a W vacancy near the interface of a-HfO2 on single-layer WS2 (3.1 Å from interface 2 on the monolayer WS2 side, 6-fold S-coordinated site) was studied in HSE06+D3(BJ) (remark: one site in one model; the carrier is trapped on other atoms nearby; not converged with the cell's size; this method missed its lab check), where its vertical level above valence band of monolayer WS2 (charge +2 to +1) equals 0.81 eV, its relaxation energy after the vertical transition (charge +2 to +1) equals 0.17 eV, its vertical level above valence band of monolayer WS2 (charge +1 to +2) equals 0.35 eV, its relaxation energy after the vertical transition (charge +1 to +2) equals 0.29 eV and its mass-weighted displacement ΔQ between the charge states (+2/+1) equals 2.0 amu^½ Å.